r²SCAN gives hcp Os(10-10) a surface energy of 3.70 J/m².

PBE gives CsNi2Si2(001) (I4/mmm, no. 139) (alternative slab cut, spin polarization off) a surface energy of 0.53 J/m².